| Formula | Case | Method | Remark | Result |
|---|---|---|---|---|
| amorphous InGaZnO4 (cooled at 270 K/ps) | O atom (bonded to 1 In, 1 Ga and 1 Zn at 1.83 to 2.07 Å) (the lower in coupling of 2 such), defect-free, quenched sample 1 | HSE06 on r2SCAN geometries | such values missed their lab check; a learned potential made the glass | electric quadrupole coupling constant C_Q of the O-17 nucleus -6.00 MHz |
| a-In–Ga–Zn–O with cation ratio In:Ga:Zn = 2:2:1 | O atom (bonded to 1 Ga and 2 Zn at 1.86 to 1.97 Å), defect-free, quenched sample 5 | r2SCAN | such values missed their lab check; a learned potential made the glass | electric quadrupole coupling constant C_Q of the O-17 nucleus 2.89 MHz; η (EFG) 0.72 |
| a-In–Ga–Zn–O with cation ratio In:Ga:Zn = 4:2:3 | O atom (bonded to 4 In at 2.16 to 2.39 Å), defect-free, quenched sample 6 | LAK on r2SCAN geometries | such values missed their lab check; a learned potential made the glass | electric quadrupole coupling constant C_Q of the O-17 nucleus 2.04 MHz |
| a-In-Zn-O (cation ratio In:Zn = 1:5) | O atom (neighbours Zn at 2.03 Å (which has 4 O), In at 2.15 Å (5 O), In at 2.21 Å (5 O), In at 2.28 Å (6 O); 2.7 Å from the defect) at an O vacancy (charge 0; the missing O was bonded to 1 In and 3 Zn; nearest metals Zn at 1.7 Å, Zn at 1.8 Å, Zn at 2.1 Å, In at 2.2 Å and Zn at 2.9 Å) | HSE06 on r2SCAN geometries | such values missed their lab check; a learned potential made the glass; it may ionize in a larger cell | electric quadrupole coupling constant C_Q of the O-17 nucleus -1.33 MHz; η (EFG) 0.81 |
| a-In–Ga–Zn–O with cation ratio In:Ga:Zn = 2:1:1 | O atom (bonded to 2 In and 1 Zn; 3.82 Å from the defect) at an O vacancy holding one H (charge +1; as H on metal; the missing O was bonded to 2 In, 1 Ga and 1 Zn; nearest metals In at 2.1 Å, Zn at 2.2 Å, In at 2.2 Å, Ga at 2.5 Å and Zn at 3.0 Å) | r2SCAN | such values missed their lab check; a learned potential made the glass | electric quadrupole coupling constant C_Q of the O-17 nucleus 5.03 MHz; η (EFG) 0.55 |
| a-In–Ga–Zn–O with cation ratio In:Ga:Zn = 1:3:2 | O atom (neighbours Ga at 1.98 Å (which has 5 O), Zn at 1.98 Å (4 O), Ga at 2.02 Å (3 O), Zn at 2.05 Å (4 O); 3.27 Å from the defect) at an O vacancy holding one H (charge -1; as H on metal; the missing O was bonded to 1 In, 1 Ga and 2 Zn; nearest metals Zn at 1.4 Å, Ga at 1.6 Å, Zn at 2.3 Å, In at 2.4 Å and Ga at 3.4 Å) | LAK on r2SCAN geometries | such values missed their lab check; a learned potential made the glass; it may ionize in a larger cell; metals trap two of the electrons, and in HSE06 such forms are almost never as stable as charge +1 | electric quadrupole coupling constant C_Q of the O-17 nucleus -2.10 MHz; η (EFG) 0.33 |
| a-In–Ga–Zn–O with cation ratio In:Ga:Zn = 1:2:1 | O atom (bonded to 1 In, 1 Ga and 2 Zn at 1.96 to 2.17 Å), defect-free, quenched sample 2 | LAK on r2SCAN geometries | such values missed their lab check; a learned potential made the glass | electric quadrupole coupling constant C_Q of the O-17 nucleus 3.41 MHz |
| a-In–Ga–Zn–O with cation ratio In:Ga:Zn = 4:1:1 | O atom (bonded to 2 Ga and 1 Zn; 2.48 Å from the defect) at an O vacancy holding one H (charge -1; as H on metal; the missing O was bonded to 1 In and 2 Ga; nearest metals Zn at 1.7 Å, In at 1.8 Å, In at 2.3 Å, In at 2.4 Å and Ga at 3.5 Å) | HSE06 on r2SCAN geometries | such values missed their lab check; a learned potential made the glass; metals trap two of the electrons, and in HSE06 such forms are almost never as stable as charge +1 | electric quadrupole coupling constant C_Q of the O-17 nucleus 5.71 MHz |
| a-In–Ga–Zn–O with cation ratio In:Ga:Zn = 5:1:3 | O atom (bonded to 3 In and 1 Zn; 2.77 Å from the defect) (the 2nd highest in coupling of 3 such) at interstitial H (charge -1; as H on metal; nearest metals In at 2.0 Å, In at 2.0 Å, Zn at 2.4 Å, Zn at 2.8 Å and In at 3.6 Å) | HSE06 on r2SCAN geometries | such values missed their lab check; a learned potential made the glass; usually not the lowest form at this charge | electric quadrupole coupling constant C_Q of the O-17 nucleus 2.61 MHz |
| a-In–Ga–Zn–O with cation ratio In:Ga:Zn = 1:3:6 | O atom (bonded to 1 In and 3 Zn; 3.42 Å from the defect) at an O vacancy (charge +2; the missing O was bonded to 1 Ga and 3 Zn; nearest metals Ga at 2.1 Å, Zn at 2.4 Å, Zn at 2.4 Å, Zn at 2.6 Å and Zn at 2.9 Å) | r2SCAN | such values missed their lab check; a learned potential made the glass; includes a lasting rearrangement of the glass | electric quadrupole coupling constant C_Q of the O-17 nucleus -0.98 MHz; η (EFG) 0.64 |
| a-In-Ga-O (cation ratio In:Ga = 1:1) | O atom (bonded to 3 In at 2.06 to 2.19 Å), defect-free, quenched sample 1 | HSE06 on r2SCAN geometries | such values missed their lab check; a learned potential made the glass | electric quadrupole coupling constant C_Q of the O-17 nucleus 5.12 MHz |
| a-In–Ga–Zn–O with cation ratio In:Ga:Zn = 2:1:2 | O atom (bonded to 2 In, 1 Ga and 1 Zn; 3.11 Å from the defect) at an O vacancy (charge 0; the missing O was bonded to 3 In and 1 Ga; nearest metals Ga at 1.6 Å, In at 1.9 Å, In at 2.4 Å, In at 2.4 Å and Ga at 3.5 Å) | HSE06 on r2SCAN geometries | such values missed their lab check; a learned potential made the glass | electric quadrupole coupling constant C_Q of the O-17 nucleus -3.33 MHz |
| amorphous form of Ga₂O₃ | O atom (bonded to 3 Ga at 1.83 to 1.93 Å), defect-free, quenched sample 4 | r2SCAN | such values missed their lab check; a learned potential made the glass | electric quadrupole coupling constant C_Q of the O-17 nucleus 4.85 MHz; η (EFG) 0.31 |
| amorphous In-Zn oxide (In:Zn = 1:1) | O atom (bonded to 2 In and 2 Zn at 1.94 to 2.30 Å), defect-free, quenched sample 3 | r2SCAN with semicore states | such values missed their lab check; a learned potential made the glass | electric quadrupole coupling constant C_Q of the O-17 nucleus 2.51 MHz |
| amorphous In-Ga-Zn oxide (In:Ga:Zn = 2:3:1) | O atom (bonded to 3 Ga at 1.89 to 1.95 Å), defect-free, quenched sample 2 | r2SCAN | such values missed their lab check; a learned potential made the glass | electric quadrupole coupling constant C_Q of the O-17 nucleus 4.77 MHz; η (EFG) 0.34 |
| a-In-Ga-O (cation ratio In:Ga = 1:5) | O atom (bonded to 3 Ga; 3.37 Å from the defect) at an O vacancy holding two H (charge +2; as one H on metal and a hydroxyl; the missing O was bonded to 1 In and 3 Ga; nearest metals Ga at 1.9 Å, Ga at 2.2 Å, Ga at 2.3 Å, In at 2.5 Å and Ga at 3.6 Å) | LAK on r2SCAN geometries | such values missed their lab check; a learned potential made the glass | electric quadrupole coupling constant C_Q of the O-17 nucleus 5.61 MHz |